| Crystal | Space group | Functional | Orbital contribution to the Ti magnetic moment with spins oriented along the c axis [Bohr magnetons] | Orbital contribution to the Mo magnetic moment with spins oriented along the c axis [Bohr magnetons] | Orbital moment of Ti for a-axis magnetisation [Bohr magnetons] | Orbital moment of Mo for a-axis magnetisation [Bohr magnetons] |
|---|---|---|---|---|---|---|
| TiMoNi14 | P4/mmm | r2SCAN + SOC | -0.003 | -0.002 | -0.002 | -0.003 |